With HSE06-D3(BJ)//r2SCAN+rVV10, we obtain for the reaction O-H* + HfCpCl3 → O-HfCl3* + CpH (HfCpCl3 = trichloro(cyclopentadienyl)hafnium) at a full inhibitor layer of bis(dimethylamino)dimethylsilane (bound by SiMe2(NMe2)2 + H* → SiC4H12N* + C2H7N; 2.1 per nm²) on a-SiO2 (4.1 OH/nm²) (surface cell area 1.45 nm²) (remark: not checked against measurements; an unconfirmed saddle; one patch of a glass that a learned potential made; the slab has a lower form) a TS energy relative to separated reactants of 1.38 eV, an activation barrier from the adsorbed state of 2.24 eV and a transition-state destabilization by the inhibitor (positive if raised), inhibited minus uninhibited surface at their respective best sites of 1.36 eV.